DFT results

PBEsol+D3(BJ) predicts that a neutral missing Te atom (site 1 of 5) in CdHg5SeTe5 (space group P1) (24-atom cell, chemical potentials of the pure elements) (remark: doubtful: it includes the strain energy of another functional's geometry) has a defect formation energy of 1.80 eV. MACE-MPA-0 (machine-learned potential) gives neutral Rh on the Zr site in ZrMnRh2 (space group Fm-3m) (32-atom cell, chemical potentials of the pure elements) a defect formation energy of 2.55 eV.